HSE06+D3(BJ) run on AgI (P63mc), neutral I vacancy (site 1 of 2), 32-atom cell, I-rich (remark: doubtful: it includes the strain energy of another functional's geometry) finished: defect formation energy = 3.55 eV
DFT (PBEsol) run on InGaAlAs3 (P3m1), Sn_As center (next to 1 Al and 3 Ga), 1 out of 12 finished: substitution energy = 1.40 eV
DFT (PBEsol) run on ZrTaSi (I4/mmm) finished: energy of formation = -0.76 eV/atom
r2SCAN meta-GGA run on ordered GaP0.75As0.25 (I-42m) finished: calculated widest gap near the Fermi level = 1.702 eV, calculated gap between filled and empty levels = 1.702 eV; vs experiment: GaP0.75As0.25 (alloy, F-43m): band gap = 2.12 eV (300 K, indirect, single-crystal epitaxial film, optical measurement)
optB88-vdW run on fluorite-type nickel disilicide, Na_Ni center, 1 out of 8 finished: density of states within about 0.4 eV of the Fermi level = 0.289 states/eV per atom
mBEEF run on Sc2Te3 (Fddd), (100) surface, 6.1 Å film finished: electron affinity = 4.55 eV
HSE06 hybrid DFT run on Sr2Rh3Sn (R-3m), neutral Sn-on-Rh antisite, 24-atom cell, from the pure elements (remark: doubtful: it includes the strain energy of another functional's geometry) finished: defect formation energy = 0.00 eV
DFT-LDA run on Hf2SnS5Se, 2D form finished: ionization energy = 6.44 eV